Q: What does DFT-LDA give for La4Al3Ga (C2/m) (remark: doubtful: it includes the strain energy of another functional's geometry)?
A: The mixing energy relative to LaAl and LaGa in the Cmcm structure is 9.784 meV/atom.

Task: estimate the DFT-LDA result for AlGaLa$_2$ (Cmcm, #63) (remark: doubtful: it includes the strain energy of another functional's geometry).
Answer: mixing energy relative to LaAl and LaGa in the Cmcm structure -29.85 meV/atom